Computed values

According to PET-OMat-S (machine-learned potential), the tantalum niobium vanadium nitride TaNb₃VN₅ (Cm, no. 8) (remark: without LO-TO splitting) has a highest optical phonon frequency at Γ of 658 cm-1.
At the r²SCAN level, the lithium manganese oxide Li₂MnO₂ (Immm, no. 71) (remark: not the ground state; doubtful: the run may have ended in a false, metastable or unconverged electronic or spin state) shows a D_calc of 3.424 g cm⁻³, an average nearest-neighbor distance ⟨dNN⟩ of 1.947 angstrom, a cell parameter a of 2.809 angstrom, a cell parameter along the b axis of 3.893 angstrom, a c lattice constant of 8.942 angstrom and an avg. NN distance at the Mn site (4 neighbors) of 1.916 angstrom.
At the LAK level, the hafnium tungsten tantalum silicide HfWTa₂Si₄ (Pm, no. 6) (remark: doubtful: it includes the strain energy of another functional's geometry) shows a ΔHf of -0.33 eV atom⁻¹.
According to GGA-PBEsol, ilmenite-type ZnSiO3 (R-3) has a D_calc of 5.214 g cm⁻³, an average nearest-neighbor distance ⟨dNN⟩ of 1.817 angstrom, a cell parameter a of 4.761 angstrom, a c lattice constant of 13.77 angstrom and a d_min(Zn–any atom) of 1.973 angstrom. In the lab, it shows a density of 5.253 g/cm³ (ilmenite, X-ray density, powder X-ray diffraction) and a = 4.746, c = 13.757 Å (ilmenite).